Simulation summary

bilayer of BiTeBr (Te-Bi-Br from the bottom) on BiTeBr (Br-Bi-Te from the bottom) in AcB BaC stacking, sites labeled bottom to top, uppercase for anions and lowercase for cations; r2SCAN+rVV10 (remark: not checked against measurements); relative stacking energy, referenced to AcB CbA: 88.90 meV per unit cell; vertical distance between the nearest atomic planes of adjacent layers: 4.095 angstrom